First-principles data

* aqueous conversion of [RuO2(OH)(H2O)2]⁺ (trigonal bipyramidal, singlet) to [RuO2(OH)(H2O)2]⁺ (trigonal bipyramidal, triplet): ωB97M-V/SMD//B3LYP-D4 with 12 explicit outer waters and a learned potential's vibrations (remark: not checked against measurements; unsure by about 10 kJ/mol; a closed shell was kept, though an open one is lower) standard Gibbs free energy change at 25 °C 1.0 kJ mol⁻¹